Computed values

Within ωB97X-D3(BJ), the reactant complex of the gas-phase ligand exchange Ru(CH3)Cp(CO)2 + AlCl3 → RuCpCl(CO)2 + Al(CH3)Cl2 (calculated as a singlet) is found to have a Ru-C distance (bond that the reaction breaks) of 2.13 Å, a Ru-C Mayer bond order (bond that the reaction breaks) of 0.94, a Al-Cl distance (bond that the reaction breaks) of 2.11 Å, a Al-Cl Mayer bond order (bond that the reaction breaks) of 1.11, a Ru-Cl distance (bond that the reaction forms) of 4.31 Å and a Ru-Cl Mayer bond order (bond that the reaction forms) of 0.00.
Within ωB97X-D3(BJ), the transition state of the gas-phase reaction Ru(C2H5)Cp(CO)2 + SiH(OSiH3)3 → RuH(C2H5)(CO)2 + Si(OSiH3)3(cyclo[CHCHCHCHCH]) (singlet path; second reactant: a molecular model of a hydride; surface modeled: silica) is found to have a Ru-C distance (breaking bond) of 2.37 Å, a Ru-C Mayer bond order (breaking bond) of 0.94, a Si-H distance (breaking bond) of 1.71 Å, a Si-H Mayer bond order (breaking bond) of 0.39, a Ru-H distance (forming bond) of 1.70 Å and a Ru-H Mayer bond order (forming bond) of 0.47.